DFT results

| Formula | Symmetry | Method | Result | expt. |
|---|---|---|---|---|
| alpha-Na2B4O7 | - | r2SCAN+D4 | formation energy from the elements -2.5 eV/atom | formation enthalpy -777.7 kcal/mol (298 K, crystalline) |
| kagome Sn2Fe3 | R-3m, rhombohedral | vdW-DF-cx | formation energy from the elements 0.0 eV/atom | - |
| Ti2GeC MAX phase | P63/mmc | BEEF-vdW | bulk modulus K 154 GPa | bulk modulus 211 GPa (298 K, compression) |
| CrF3 | R-3c, rhombohedral | RPBE | formation energy from the elements -2.6 eV/atom | formation enthalpy -277 kcal/mol, or -3 eV/atom (298 K) |
| columbite Nb2NiO6 | - | revPBE | magnetic moment 0.2 Bohr magnetons per atom | - |
| FeBr2 | P-3m1 | MACE-MPA-0 (a learned potential that was trained on PBE), at its own relaxed structure and not DFT's | formation energy from the elements -0.4 eV/atom | formation enthalpy -248.95 kJ/mol (298.15 K) |
| ilmenite-type TiNiO3 | - | r2SCAN+D4 | Ni spin moment 1.62 μ_B | ordered moment 2.25 μB (ilmenite, for Ni) |
| IrBaO3 | Pm-3m, cubic | HSE06, corrected for spin-orbit coupling | formation energy from the elements -1.5 eV/atom | - |